First-principles data

r²SCAN+rVV10 predicts that NaCa2ScCl8 [P2/m] has an average Bader charge of Na of 0.89 e, an average Bader charge of Ca of 1.61 e, an average Bader charge of Sc of 2.04 e and an average Bader charge of Cl of -0.77 e.
r²SCAN+rVV10 predicts that Ba$_{2}$MgPt$_{3}$Sb$_{4}$ [No. 115] has an average Bader charge of Ba of 1.29 e, an average Bader charge of Mg of 1.56 e, an average Bader charge of Pt of -1.11 e and an average Bader charge of Sb of -0.20 e.
r²SCAN gives Y5Ru2O12 [C2/m] an average Bader charge of Y of 2.25 e, an average Bader charge of Ru of 1.90 e and an average Bader charge of O of -1.25 e.
r²SCAN+U gives CaPu(PO4)2 [C2/m] an average Bader charge of Ca of 1.70 e, an average Bader charge of Pu of 2.66 e, an average Bader charge of P of 3.87 e and an average Bader charge of O of -1.51 e.